First-principles data

According to r2SCAN meta-GGA, a Zn atom (bonded to 4 O; 3.96 Å from the defect) at an O vacancy (charge 0; the missing O was bonded to 2 Ga and 2 Zn; nearest metals Ga at 1.2 Å, Ga at 1.6 Å, Zn at 2.4 Å, Zn at 2.4 Å and Zn at 3.4 Å) in amorphous Ga-Zn oxide (Ga:Zn = 1:1) (remark: such values missed their lab check; a learned potential made the glass) has a quadrupole coupling C_Q of ⁶⁷Zn of 28.9 MHz and a field-gradient asymmetry η of 0.69.
According to HSE06 ΔSCF, a Hf atom (bonded to 8 O at 2.00 to 2.60 Å; 3.4 Å from the defect's centre; 3.0 Å into the amorphous HfO2 from the interface) at an O vacancy with added N (charge +5; 0.3 Å into the amorphous HfO2 from the interface) in a stack of amorphous InGa3Zn2O8 with an amorphous HfO2 overlayer (remark: atoms' shifts narrowly missed their lab check; one small model of the interface; includes a wider rearrangement of the stack; atoms move off their sites; the frozen core made Hf's shifts 21% too large in test molecules) has a core-level Hf 4f binding-energy shift (relative to the mean line inside the amorphous HfO2 without the defect) of 0.78 eV.
According to r2SCAN meta-GGA, a Zn atom (with a share of the trapped electrons; neighbours O at 1.95, 1.98 and 2.06 Å; nearest metal Ga at 2.31 Å; 2.45 Å from the defect) at interstitial H (charge -1; as a hydroxyl; nearest metals Zn at 2.2 Å, Zn at 2.5 Å, Ga at 2.5 Å, Ga at 2.7 Å and Ga at 2.7 Å) in amorphous Ga-Zn oxide (Ga:Zn = 2:1) (remark: such values missed their lab check; a learned potential made the glass; the structure isn't a minimum in HSE06; metals trap two of the electrons; includes a lasting rearrangement of the glass; the sign means little, as η is near 1) has a quadrupole coupling C_Q of ⁶⁷Zn of -20.0 MHz and a field-gradient asymmetry η of 0.98.
According to r2SCAN ΔSCF on r2SCAN+rVV10 geometries, a surface Hf atom (bonded to 4 O and 2 F, and to O of the adsorbate; 3.3 Å below the adsorbate-free surface's top heavy atom) beside intact adsorbed hexafluoroacetylacetone (enol) on amorphous HfO2 with 6.7 F per nm² (coverage 0.84 per nm²) (remark: its lab check passed, but had no case like this; one small patch, and a learned potential made the glass; the surface is metastable, as it has a lower form; a bond of the surface opens; less sure for a transition metal in a compound) has a core-level Hf 4f7/2 binding-energy shift (relative to the substrate's own line) of 0.91 eV, an initial-state part of the Hf 4f7/2 shift (relative to the substrate's own line) of 0.80 eV and a final-state (screening) part of the Hf 4f7/2 shift (relative to the substrate's own line) of 0.11 eV.
At the RPBE//r2SCAN+rVV10 level, the etch step (*Ge)GeF3 + HCl(g) → *GeH + GeClF3(g) (HCl breaking the last Ge-Ge back bond; once the site has reacted with 2 F2) on Ge(111) capped by a monolayer of F, one on each topmost Ge (1.25 nm² cell) (remark: not checked against measurements; an adsorbed atom starts beneath the surface; other bonds change too) shows a reaction energy (from the separated reactants to the separated products) of 0.04 eV and a reaction energy (from the separated reactants to the adsorbed products, before desorption) of 0.28 eV.
At the transition-state theory on PBEsol level, an adsorbed Zn monomer at a type-B step (triangular microfacet) on Pd(111) (remark: the same calculation in r2SCAN+rVV10 missed its lab check on barriers; the program warned about an electronic state) shows a rate per path of descending the step by a hop (25 °C) of 31000 s⁻¹, a rate per path of descending the step by a hop (100 °C) of 1.2e+06 s⁻¹, a rate per path of descending the step by a hop (250 °C) of 8.1e+07 s⁻¹ and a rate per path of descending the step by a hop (400 °C) of 8.3e+08 s⁻¹.
According to r2SCAN+rVV10, the ligand transfer F* + ZrCl4 → Cl* + ZrFCl3, which hands Cl to a top Zn atom (originally bonded to 4 F and 1 O) on fluorinated wurtzite ZnO (10-10) surface with an F coverage of 11.9 nm⁻² (1.34 nm² cell) (remark: the surface is metastable, as it has a lower form) has a Cl-Zn distance at the transition state (a bond that the reaction forms) of 4.34 Å, a Zr-F distance at the transition state (a bond that the reaction forms) of 1.98 Å, a Zr-Cl distance at the transition state (a bond that the reaction breaks) of 3.94 Å, a F-Zn distance at the transition state (a bond that the reaction breaks, shorter of two) of 2.20 Å, a F-Zn distance at the transition state (a bond that the reaction breaks, longer of two) of 3.44 Å and a lower bound on the transition state's imaginary frequency of 40 cm-1.
According to PBEsol ΔSCF on HSE06 geometries, a Hf atom (bonded to 5 O at 2.02 to 2.11 Å; 3.3 Å from the defect's centre; 3.5 Å into the amorphous HfO2 from the SiO2/HfO2 interface nearest the channel's lower face) at interstitial H (charge +1; 5.2 Å into the amorphous HfO2 from the SiO2/HfO2 interface nearest the channel's lower face) in a stack of HfO2/SiO2 on Si(110) (remark: atoms' shifts narrowly missed their lab check; one small model of the interface; includes a wider rearrangement of the stack; without the defect, a final state kept from drawing electrons into an empty level; a final state kept from drawing electrons into an empty level; the frozen core made Hf's shifts 21% too large in test molecules) has a core-level Hf 4f binding-energy shift (relative to the same atom without the defect) of 0.62 eV, an initial-state part of the Hf 4f shift (relative to the same atom without the defect) of 0.72 eV and a final-state (screening) part of the Hf 4f shift (relative to the same atom without the defect) of -0.10 eV.
At the HSE06 on r2SCAN geometries level, a Zn atom (bonded to 4 O; 3.94 Å from the defect) at an O vacancy holding one H (charge +1; as H on metal; the missing O was bonded to 2 In and 1 Ga; nearest metals Ga at 1.9 Å, In at 2.3 Å, In at 2.3 Å, Zn at 3.0 Å and In at 3.7 Å) in amorphous mixed oxide of indium, gallium and zinc in the atomic proportions 1:2:1 (remark: such values missed their lab check; a learned potential made the glass) shows a quadrupole coupling C_Q of ⁶⁷Zn of 13.4 MHz.
According to HSE06 hybrid DFT, O vacancy with added H near the amorphous SiO2/amorphous InGaZnO4 interface (3.1 Å into the amorphous InGaZnO4 from interface 2) (remark: one site in one model; shallow levels aren't counted; the passivant doesn't stay bonded at the defect; its depth differs with its charge) has a stable charge with the Fermi level at the VBM of amorphous InGaZnO4 of 3 e and a stable charge with the Fermi level at the CBM of amorphous InGaZnO4 of 1 e.
According to r2SCAN+rVV10, the band of the C-C stretch of CH bonded to two C and Ru (mixed with the bend of CH bonded to two C and Ru; 3 modes per cell) at the reacting site before the step O-H* + O-Ru(EtCp)* → (O)2Ru* + EtCpH (earlier: Ru(EtCp)(dmpd) binds at O-H and loses dmpd as Hdmpd; dmpd = 2,4-dimethylpentadienyl) on amorphous SiO2 with 4.1 OH per nm² (1.5 nm² cell) (remark: one small patch, and a learned potential made the glass) has a mean length of the stretching bonds of 1.434 Å, a Cartesian force constant between the bond's two atoms (along the bond) of 27.5 eV/Å² and a share of the named motion in the band of 45 %.
According to r2SCAN on HSE06 geometries, the (Ge(Al)–H(i)) defect complex in wurtzite AlN in P6_3mc (charge -1, spin 1/2, about Cs symmetry, nucleus: N with 3 Al at 1.85 to 1.89 Å and 1 Ge at 2.01 Å, 2.01 Å from the atom with the most spin, mean of 2 alike) (remark: this charge is never the stable one) has a quadrupole coupling eQVzz/h of ¹⁴N of 1.38 MHz and a net spin on the atom (in its Voronoi cell) of 0.099 electrons.
At the HISS level, the (S(As)–V(As)) defect complex in zinc-blende GaAs (net spin 0 μB at charge 0 and 1 μB at charge -1) (remark: the same atoms are lower as another defect; it has rearranged away from the named sites; this method missed its lab check) shows a transition level above valence band (0/-1) of 0.90 eV and a transition level below conduction band (0/-1) of 0.81 eV.
At the r2SCAN ΔSCF on HSE06 geometries level, a Ge atom (bonded to 1 O at 1.79 Å and 3 Ge at 2.47 to 2.51 Å; 1.5 Å from the defect's centre; 0.9 Å into the amorphous GeO2 from the interface) at an O vacancy (charge 0; 1.5 Å into the amorphous GeO2 from the interface) in a stack of GeO2/Ge(001) interface (remark: atoms' shifts narrowly missed their lab check; one small model of the interface; includes this model's interface dipole) shows a core-level Ge 2p binding-energy shift (relative to the mean line inside the Ge without the defect) of 0.76 eV.
According to transition-state theory on r2SCAN+rVV10, a single Ni adatom at an A step (with a square microfacet) of Cu(111) (remark: this method missed its lab check on barriers; the prefactor is assumed, and may be tenfold off) has a rate per path of descending the step by exchange (25 °C) of 2.3e+06 s⁻¹, a rate per path of descending the step by exchange (100 °C) of 3.6e+07 s⁻¹, a rate per path of descending the step by exchange (250 °C) of 8.5e+08 s⁻¹ and a rate per path of descending the step by exchange (400 °C) of 4.9e+09 s⁻¹.
According to transition-state theory with Eckart tunneling on PW6B95-D3(BJ)//ωB97X-D3(BJ), the gas-phase reaction Mo(CO)5 + SiH(OSiH3)3 → MoH(Si(OSiH3)3)(CO)5 (second reactant: a molecular model of a hydride; surface modeled: silica) (remark: not checked against measurements; in ωB97M-V at 300 °C it's limited by collisions, so only an upper bound; a lower saddle may exist; part of the path wasn't followed, so the barrier may be higher; overstated, as the saddle lies below the reactants) has a log10 of the rate constant in cm³ molecule⁻¹ s⁻¹ (100 °C, high-pressure limit) of -9.7, a log10 of the rate constant in cm³ molecule⁻¹ s⁻¹ (200 °C, high-pressure limit) of -9.6, a log10 of the rate constant in cm³ molecule⁻¹ s⁻¹ (300 °C, high-pressure limit) of -9.7 and a log10 of the rate constant in cm³ molecule⁻¹ s⁻¹ (400 °C, high-pressure limit) of -10.2.